Computed values

interfacial W in the Rh(111)/Si3N4(0001) coincidence interface (beta polymorph of Si3N4), solute coverage 1 atom per 1.56 nm², 25:3 coincidence cell, 30° rotation, Si3N4 strained 2% and 2% by RPBE (remark: the same calculation in r2SCAN missed its lab check; an idealized interface, with no sites tried inside the Si3N4; includes a transfer of charge that parted faces wouldn't have) => Rice-Wang change in the work of separation per solute atom (negative if embrittling) (solute on the Si3N4 fracture surface) 3.70 eV
the aqueous reaction H2O2 + Y(OH)2(OYCl2(H2O))(H2O) → YCl2(OOH)(H2O) + Y(OH)3(H2O), undissociated molecules at 1 mol/L in pure water, no explicit solvent by LC-ωPBE-D3(BJ)/SMD//B3LYP-D4 (remark: checked against only a few measurements) => Gibbs energy of reaction at 25 °C 34.9 kJ/mol
pristine copper (111) substrate, S atom (bonded to H and C, and to Cu of the surface) of intact adsorbed BuSH, θ = 1.14 nm⁻² by RPBE ΔSCF on r²SCAN+rVV10 geometries (remark: its lab check passed, but had no case like this) => core-level S 2p3/2 binding energy (from the Fermi level, calibrated to one measured line) 163.62 eV
NH adsorbate on the clean (110) surface of molybdenum, associative (non-dissociative) adsorption at 0.89 nm⁻² by r²SCAN+rVV10 => shortest bond from adsorbate N to surface Mo 2.08 Å, largest change in N-H bond length on adsorption -0.022 Å
the reaction CH3CHO* → CH3CO* + H* on Co/Si-terminated CoSi2(110) by rev-vdW-DF2 => C-H distance in the transition state (breaking bond) 1.60 Å, magnitude of the transition state's imaginary frequency (rigid slab) 569 cm-1, net Bader charge on the adsorbate in the transition state -1.29 e, zero-point correction to the forward barrier -0.19 eV
β-Ga2O3 [C2/m], interstitial H next to interstitial O, charge -1 by r2SCAN (remark: such values missed their lab check) => initial-state O 1s binding-energy shift from the perfect crystal (one atom 0.5 Å from the defect's centre) -1.42 eV, initial-state O 1s binding-energy shift from the perfect crystal (one atom 1.8 Å from the defect's centre) -0.04 eV, initial-state O 1s binding-energy shift from the perfect crystal (mean over 2 atoms 2.5 Å from the defect's centre, the lower in value of 2 sorts there) -1.19 eV, initial-state O 1s binding-energy shift from the perfect crystal (mean over 2 atoms 2.5 Å from the defect's centre, the higher in value of 2 sorts there) -0.49 eV, initial-state O 1s binding-energy shift from the perfect crystal (one atom 2.8 Å from the defect's centre) -0.99 eV, initial-state O 1s binding-energy shift from the perfect crystal (one atom 2.9 Å from the defect's centre) -0.08 eV
gas-phase reaction SiHCl3 + HF → SiHFCl2 + HCl by PBE0-D3(BJ) => magnitude of the transition state's imaginary frequency 454 cm-1, F-H distance in the transition state (breaking bond) 1.091 Å, Si-Cl distance in the transition state (breaking bond) 2.394 Å, Cl-H distance in the transition state (forming bond) 1.598 Å, Si-F distance in the transition state (forming bond) 1.864 Å
a-InGaO (In:Ga = 2:1), In atom (neighbours O at 2.09, 2.10, 2.16 and 2.16 Å; H at 1.91 Å; nearest metal In at 3.19 Å; 1.91 Å from the defect) at interstitial H (charge -1; as H on metal; nearest metals In at 1.9 Å, In at 1.9 Å, Ga at 2.5 Å, Ga at 2.6 Å and In at 3.2 Å) by r²SCAN ΔSCF (remark: not checked against measurements; a learned potential made the glass; usually not the lowest form at this charge; includes a lasting rearrangement of the glass; without the cell's charged background, about 0.2 eV higher per unit of positive charge) => core-level In 3d binding-energy shift (relative to its element's mean in the defect-free film) 0.46 eV
α-cristobalite SiO2(101) with 4.9 single silanols per nm², adsorbed product of the step Hf-O-H* + TiCl4 → Hf-O-TiCl3* + HCl (earlier: HfCl4 binds at O-H and loses Cl as HCl, then H2O replaces the grafted group's Cl with OH, releasing HCl (three times)), coverage 0.61 per nm² by r²SCAN on r²SCAN+rVV10 geometries (remark: the product may have lower forms) => shift of the vacuum level by the adsorbate (relative to the adsorbate-free surface) 0.00 eV
a free-standing (011) film of 8 cation layers cut from antipolar orthorhombic (Pbca) ZrO2, indexed on a 10.1 × 5.3 × 5.1 Å cell, with 3 H2O taken up on each face per 74 Å² cell by one-shot HSE06 on r²SCAN+rVV10 orbitals and geometries (remark: not checked against measurements; sensitive to the arrangement of H; the k-mesh can miss a band edge) => electron affinity (from the bulk band edge, face with the higher vacuum level) 1.96 eV, electron affinity (from the bulk band edge, face with the lower vacuum level) 1.93 eV
the gas-phase dissociation MoCl2(PMe3)⁺ → MoCl2⁺ + PMe3 by ωB97M-V//ωB97X-D3(BJ) (remark: not checked against measurements) => dissociation energy at 0 K 3.57 eV
orthorhombic Rh2Si [Pnma], migration of a lattice Rh atom into a neighboring V_Rh site, Rh(4c) → Rh(4c), d = 2.8 Å, jump vector (-0.18, -0.5, -0.23) in units of a, b, c, nearest neighbor Si at 2.47 Å from the initial site and 2.39 Å from the final site by r²SCAN + a wind-force scattering model (remark: this method missed its lab check; its sign is often wrong in transition metals) => electron-wind coefficient K, the wind's effective charge times the resistivity (negative if pushed along the electron flow) (current along the jump) -60 μΩ cm, electron-wind coefficient K, the wind's effective charge times the resistivity (negative if pushed along the electron flow) (current along b) -79 μΩ cm, electron-wind coefficient K, the wind's effective charge times the resistivity (negative if pushed along the electron flow) (current along c) -102 μΩ cm
Σ3 (112)[1-10] symmetric tilt grain boundary in bcc W by RPBE (remark: the same calculation in r2SCAN missed its lab check) => grain boundary energy 0.708 J/m²
4H-silicon carbide [P63mc], defect pair of Al replacing Si and B replacing Si, 4H polytype, charge -1, Cs symmetry, local vibrational mode: the 2nd highest of 3, mostly of atoms other than the defect's B, in a phonon gap by r2SCAN => share of the mode's kinetic energy (on a C 1.67 Å from the defect's B) 0.34, share of the mode's kinetic energy (on a C 1.66 Å from the defect's B) 0.30, share of the mode's kinetic energy (on the defect's B) 0.08
atomic H adsorbed on Al-terminated RuAl(100) precovered with 9.3 Al per nm², 1.07 nm² cell by rev-vdW-DF2 => shortest bond from adsorbate H to surface Ru 1.68 Å
I⁺ fragment ion production via e⁻ + PdI2 → PdI + I⁺ + 2e⁻ in the gas phase by ωB97M-V//ωB97X-D3(BJ) (remark: not checked against measurements; includes a large, rough spin-orbit shift) => thermochemical threshold energy at 0 K 11.64 eV